Q: What does B3LYP-D4/C-PCM give for the fourth transition state in the aqueous cleavage of the Si-Si bond of SiF-Si under the dimer of a nine-atom cage cut from Si(100) and capped with H (a cluster model of silicon) by F⁻ (3 further explicit waters, etchant at 1 mol/L, associative path; at this point: H transfer)?
A: The d(Si–Si) for the bond to the leaving group is 4.371 Å and the unsigned wavenumber of the imaginary mode is 773 cm^-1.

Task: estimate the RPBE//rev-vdW-DF2 result for Ni(cyclo[CCHCHCHCH]) adsorbed on Si-terminated NiSi2(111) (remark: the same calculation in rev-vdW-DF2 missed its lab check; some starts fell apart, so it may be short-lived).
Answer: formation energy with Ni(s), CH$_{4}$(g) and H$_{2}$(g) as reference states 6.26 eV